DFT results

Q: What does LDA give for rhombohedral KAg2SbCl6 (space group R-3)?
A: The mean electron mass is 0.89 electron masses.

Task: estimate the mTASK result for tetragonal Ga4PAs2Sb (space group I-4).
Answer: mean electron mass 0.09 electron masses

Task: estimate the HSE06 result for monoclinic K2TiCl2I4 (space group C2/m) (remark: doubtful).
Answer: mean electron mass 1.61 electron masses

Task: estimate the PBEsol result for Te3SeO8 (space group C2) (remark: doubtful).
Answer: mean electron mass 0.91 electron masses

Q: What does HSE12s give for tetragonal magnesium gallium tin nitride MgGa2SnN4 (space group I-42m)?
A: The mean electron mass is 0.19 electron masses.

Task: estimate the r2SCAN result for NaLa2NbO6 (space group R3).
Answer: mean electron mass 2.63 electron masses

Task: estimate the PBEsol result for HfSeH2 (space group R3m).
Answer: mean electron mass 0.29 electron masses

Task: estimate the HSEsol result for monoclinic sodium lithium thallium bromide Na2LiTl2Br5 (space group C2/m).
Answer: mean electron mass 0.61 electron masses

Task: estimate the N12 result for trigonal cesium potassium iodide CsK2I3 (space group P-3m1).
Answer: mean electron mass 0.35 electron masses

Q: What does PBEsol give for rhombohedral Cs2Ge2O3 (space group R-3m)?
A: The mean electron mass is 0.26 electron masses.

Task: estimate the r2SCAN+SOC result for KScCdF6 (space group P312).
Answer: mean electron mass 0.71 electron masses

Task: estimate the SCAN+rVV10 result for monoclinic Sc2InAlGaN5 (space group Cm).
Answer: mean electron mass 0.58 electron masses

Q: What does r2SCAN give for Na2S3 (space group Fdd2) (remark: doubtful)?
A: The mean electron mass is 1.40 electron masses.

Q: What does r2SCAN+D4 give for monoclinic Sr2P2O7 (space group C2/m)?
A: The mean electron mass is 0.51 electron masses.

Q: What does r2SCAN give for monoclinic YHSSe (space group P21/m)?
A: The mean electron mass is 1.07 electron masses.

Q: What does r2SCAN+D3(BJ)-ATM give for rhombohedral barium lanthanum selenide Ba3La4Se9 (space group R3)?
A: The mean electron mass is 1.21 electron masses.